vdW-DF-cx predicts that solid hydrogen peroxide (HO) (at p = 4 GPa) has a frequency of the lowest Γ-point optical mode (negative values denote imaginary frequencies) of 128.4 cm-1.
PBEsol+DMFT predicts that Cr<sub>3</sub>Si (space group Fm-3m, No. 225) (lattice fixed to that of Co<sub>3</sub>Si) has a long-time d-shell moment in the paramagnet (maximum over sites) of 0.377 μ_B, a largest instantaneous d-shell moment m<sub>inst</sub> of 1.966 μ_B and a quasiparticle mass enhancement of 1.391.
GGA-PBEsol predicts that Ag<sub>2</sub>AsCuS<sub>4</sub> (space group I-42m, No. 121) has a frequency of the lowest Γ-point optical mode (negative values denote imaginary frequencies) of 46.96 cm-1.
SevenNet-l3i5 (machine-learned potential) gives BiTeY<sub>2</sub> (space group R-3m, No. 166) (remark: without LO-TO splitting) a highest phonon wavenumber at q = 0 (without LO–TO splitting) of 117 cm-1.